Calculated properties

compound & symmetry & case & functional & remark & result \\
\hline
PdTe5 & P2/m & +3.6% shear strain between [100] and [010] & PET-OMAD-S (machine-learned potential) & - & strain-induced change in total energy 4.470 meV atom⁻¹; shear stress 1.447 GPa \\
MgNiAgIn & F-43m & - & r2SCAN & - & intrinsic resistivity at 300 K 7.5 μΩ·cm \\
MoN & P6$_{3}$/mmc & - & optB88-vdW & - & density of states within about 0.2 eV of the Fermi energy 0.383 states/eV per atom \\
CdO$_{3}$Sr$_{2}$ & Immm & - & mTASK & doubtful & harmonic mean of the directional hole effective masses 1.171 mₑ \\
InGaAl2Sb4 & P-4m2 & - & EV93 & - & harmonic mean of the directional hole effective masses 0.134 mₑ \\
YSH & P-6m2 & +1.6% biaxial strain in the (11-20) plane & PET-OMat-S (machine-learned potential) & - & strain-induced change in total energy 4.475 meV atom⁻¹; mean in-plane stress σ$_{∥}$ (positive = tensile) 2.917 GPa \\
ordered Hg$_{0.5}$Zn$_{0.5}$Te & I$\bar{4}$2d & - & r2SCAN & doubtful & c-axis κ$_{lat}$ at 300 K 1.447 W/m·K \\
HfSTe & P6$_{3}$mc & - & r2SCAN+rVV10 & - & formation energy from the elements -1.41 eV atom⁻¹ \\
SrSnO3 & R-3 & - & PBEsol & - & bulk modulus B$_{0}$ 118 GPa \\
YPdP & P63/mmc & - & PBEsol+SOC & doubtful & density of states within about 0.2 eV of the Fermi energy 0.374 states/eV per atom \\
Co$_{2}$HfZnZr & Imm2 & +1.5% uniaxial strain along [010] & r2SCAN & - & cell volume per atom 15.5 Å³ per atom \\
Mg$_{4}$N$_{6}$PTa & Cm & - & PBEsol & - & transverse sound velocity v$_{t}$ of the polycrystalline aggregate 3.773 km s⁻¹; θ$_{D}$ from the mean sound velocity 546.9 K \\